Computed values

## TiMoP2 [#44]
GGA-PBE results
net magnetic moment: 0.00 μB/atom

## BiSI [#62]
r²SCAN results
net magnetic moment: 0.00 μB/atom

## CaV4O5 [#87]
r²SCAN results
spin polarisation of a current along its best direction: 0.0 %
largest altermagnetic splitting: 0.00 eV
mean altermagnetic splitting: 0.000 eV
lead of the best altermagnetic order over the best other: -28.8 meV per magnetic atom

## Sc3Ni2Cu5Zn4 [R-3m]
r²SCAN results
formation energy: -0.26 eV/atom

## LaRhSb [Pnma]
GGA-PBE results
volume: 23.7 Å³/atom

## double perovskite Ba2Gd2Co4O11
r²SCAN results
volume: 12.0 Å³/atom

## TlMgPS4 [C2/m]
r2SCAN+rVV10 results
formation energy: -0.75 eV/atom

## D019 Co3Pt
GGA-PBEsol results
formation energy: -0.08 eV/atom

## KNaAl2S4 [#5]
HSEsol results
calculated least direct gap: 4.38 eV
density: 2.03 g/cm³
energy above competing phases: 50 meV/atom

## Hf2SnO6 [#136]
HSE results
calculated band gap: 4.69 eV

## Ba2SrInO [#123]
r2SCAN+rVV10 results
formation energy: -1.45 eV/atom

## NiCrF6 [#225]
r²SCAN results
volume: 13.7 Å³/atom

## RuClF4 [#12]
r2SCAN+rVV10 results
density: 3.80 g/cm³
energy above competing phases: 45 meV/atom
cohesive energy: 3.58 eV/atom

## ScAl3O6 [#146]
r²SCAN results
volume: 9.2 Å³/atom

## La2Fe3Co3Ge2 [P-4m2]
r²SCAN results
formation energy: -0.10 eV/atom

## KCdP [#129]
HSEsol results
calculated least direct gap: 1.27 eV
density: 4.04 g/cm³

## VCrB2 [#38]
r²SCAN results
bulk modulus: 303 GPa

## 3C-SiC [F-43m]
HSE06, on the structure from r2SCAN, of the electrons alone, at long wavelengths results
refractive index in HSE06: 2.527
birefringence in HSE06: 0.000
experimental value: refractive index = 2.65 (cubic, at 589 nm); SiC (phase not stated): size of the birefringence = 0.043 (single crystal, at 589 nm)

## Zn2SnGeN4 [#121]
r²SCAN results
formation energy: -0.19 eV/atom

## NiAuSnBi [#11]
r²SCAN results
bulk modulus: 95 GPa

## Nb4Co8Al3Si [#123]
r²SCAN results
net magnetic moment: 0.56 μB/atom

## AgHgSI [#10]
r2SCAN+rVV10 results
density: 6.90 g/cm³
energy above competing phases: -6 meV/atom
cohesive energy: 2.37 eV/atom
experimental value: AgHgSI (high-temperature orthorhombic): density = 6.7 g/cm³ (X-ray density)

## V3O5 [#9]
a test of r2SCAN+U's magnetic order (no splitting calculated) results
mean altermagnetic splitting in HSE06: 0.000 eV

## Na2SnSe2 [P-3m1]
HSE results
calculated band gap: 1.37 eV